First-principles data

[DFT-PBEsol] PtSSe, 2D form, +1.6% biaxial strain in its plane: average nearest-neighbor distance = 2.441 Å, thickness between the outermost atoms = 2.458 Å, minimum first-shell distance around Pt = 2.419 Å, longest Pt–neighbour distance in the first coordination sphere = 2.483 Å